Computed values

amorphous InGaZnO_x (In/Ga/Zn molar ratio 3/2/1), O atom (of a hydroxyl; neighbours In at 2.17 Å (which has 6 O), In at 2.19 Å (6 O), In at 2.34 Å (5 O); H at 0.992 Å; 0.99 Å from the defect) at interstitial H (charge -1; as a hydroxyl; nearest metals In at 2.5 Å, In at 2.6 Å, Ga at 2.6 Å, In at 2.6 Å and In at 2.8 Å) by HSE06 on r²SCAN geometries (remark: such values missed their lab check; a learned potential made the glass; it may ionize in a larger cell; metals trap two of the electrons, and in HSE06 such forms are almost never as stable as charge +1) → oxygen-17 quadrupolar coupling C_Q -4.36 MHz, quadrupolar asymmetry parameter ηQ 0.52
bare tetragonal SrTiO3(001), TiO2-ended, ordered monolayer of the phosphonic acid C8H19O3P (R-PO(OH)2 → RPO3H* + H*, R = octyl, H* on a surface anion), 4.95 molecules per square nanometre, with 3 in the computational cell by BEEF-vdW on rev-vdW-DF2 geometries (remark: not checked against measurements; a proton has passed between the heads, so the equation gives their average form) → ΔE_rxn per molecule (vs uncoated surface + gas, negative if favourable) -2.37 eV